Calculated properties

r²SCAN predicts that the (112) surface of SmCu2Ga2 [P4/nmm] has a ΔE_ads(H2O) at the r²SCAN level of -0.94 eV, a ΔE_ads(NH3) at the r²SCAN level of -1.08 eV and a H2O adsorption energy minus NH3 adsorption energy with the r2SCAN meta-GGA functional of 0.137 eV. r²SCAN gives the (01-15) facet of Fe1 Ir3 Sm2 [R-3m] a surface energy of 1.89 J/m2. BEEF-vdW, on RPBE's structures predicts that the (101) facet of Si3 Ti4 V1 [I4/mcm] has a BEEF-vdW hydrogen adsorption energy E_ads of -1.06 eV, an E_ads of OH (BEEF-vdW) of -2.34 eV and a BEEF-vdW adsorption energy difference E_ads(H) − E_ads(OH) of 1.29 eV. r²SCAN gives the (310) facet of B1 Fe2 Ni1 [I-4] an electron work function of 4.38 eV. r2SCAN+rVV10 gives Ge1 Pb31 Se32 [R3m] a volume per atom of 28.9 A^3/atom. r²SCAN gives NaTl-type LiCd [Fd-3m] a shear modulus of 18 GPa and a Young's modulus of 47 GPa. HSE06 predicts that N26 Sb1 Y27 [Fm-3m] has a calculated energy band gap of 0.52 eV. r²SCAN gives Al2 As2 Ca1 [R-3m] a net spin moment of 0.00 μ_B/atom. optB86b-vdW predicts that Al16 As15 S48 Sb1 [Cm] has a formation energy of -0.63 eV/atom. r²SCAN gives KAgZrS3 [P21/m] a shear modulus of 18 GPa and a Young's modulus of 47 GPa. PBEsol+U+V gives Cr1 Ni1 O8 Pr2 Sr2 [Amm2] (element: Cr) an average U value from linear response theory of 6.84 eV, an average intersite interaction V with the ligands from linear-response theory of 1.06 eV and a d-state share of the valence band edge calculated with PBEsol+U+V of 12 %. HSE06 gives I2 Pb1 Sc2 [R-3m] (remark: without spin-orbit coupling) a calculated energy band gap of 0.22 eV. r²SCAN predicts that the (01-12) facet of Ba3 O9 W2 [R-3c] has an IP of 6.31 eV. r2SCANh gives Na4SiO4 [P-1] a calculated energy band gap of 4.85 eV. r²SCAN gives Ir4 Mg3 Sn1 [Im-3m] a mass density of 13.14 g/cm³, a ΔE vs. competing phases of 11 meV/atom, an E_coh per atom of 5.02 eV/atom and a DOS(EF) of 0.29 per eV per atom. DD-r2SCANH with spin-orbit coupling predicts that Mo1 O6 Sc2 [P42/mnm] has a smallest vertical gap relative to the band gap Eg, both from DD-r2SCANH of 0.00 eV. r2SCAN+rVV10 predicts that Au1 Bi3 Se2 [Cmmm] has an interlayer sliding barrier of 2.69 meV Å⁻². r²SCAN predicts that Fe2 Ge1 Ni8 [C2/m] has a mass density of 8.98 g/cm³, a ΔE vs. competing phases of 60 meV/atom, an E_coh per atom of 4.69 eV/atom and a DOS(EF) of 0.70 per eV per atom. r2SCAN+rVV10 predicts that As7 In24 Ru1 Se24 [P1] (remark: the magnetic order is undecided) has a maximum local magnetic moment of 0.70 Bohr magnetons, a magnetization of 0.01 T and a lowest energy among non-FM spin configurations, referenced to FM of 0.0 meV per magnetic atom. r²SCAN gives Ca2 Fe1 N2 [C2/m] a volume per atom of 15.6 A^3/atom. r²SCAN gives the (001) facet of Dy4 Li1 Se5 [I4/m] a DFT-r2SCAN adsorption energy of atomic hydrogen of 0.012 eV, a ΔE_ads(CO) at the r²SCAN level of -0.81 eV and a r²SCAN adsorption energy difference ΔE_H − ΔE_CO of 0.82 eV. r2SCAN+rVV10 predicts that Be1 Cd1 Ge2 P4 [I-4] has a mass density of 4.11 g/cm³, a ΔE vs. competing phases of 42 meV/atom and an E_coh per atom of 3.65 eV/atom. r²SCAN predicts that the (102) facet of B1 Cu2 In1 S4 [I-42m] has an IP of 5.37 eV. HSE06+D3 gives Ga2 Se1 Si1 [I-42d] a formation energy of -0.28 eV/atom. r²SCAN predicts that Cu2ZnSiTe4 [I-4] has a volume per atom of 26.6 A^3/atom. an estimate of Ce³⁺'s light (r2SCAN+U ΔSCF and a learned potential's force constants, scaled to measurement) predicts that O16 Sr2 Zr7 [R-3] has a predicted energy of the 5d–4f luminescence of Ce³⁺ of 2.95 eV. r2SCAN+rVV10 predicts that Cd1 Mg3 Te4 [P-43m] (spin polarization neglected) has a volume per atom of 33.7 A^3/atom. the study of doping limits (r2SCAN, against HSE06's band edges) predicts that Ag2 O7 S2 [P-1] has an n-type Fermi-level pinning position below the conduction band edge of 2.20 eV. G₀W₀@r2SCAN predicts that Au2 Se2 Sr1 [I41/amd] (against: water) has a calculated G0W0 band gap of 2.81 eV. HSE06, as a correction to r2SCAN+rVV10 gives the (110) facet of Ag1 Al1 Cd2 Te4 [I-42m] an IP (HSE06) of 5.73 eV and an electron affinity χ calculated with HSE06 of 3.91 eV. HISS predicts that N11 Si6 Y3 [P4bm] has a band gap calculated with HISS of 4.93 eV and a calculated HISS minimum direct gap minus fundamental gap of 0.06 eV. r²SCAN predicts that the (201) facet of Ba2 Mn1 O6 Ru1 [C2/m] has an IP of 2.92 eV.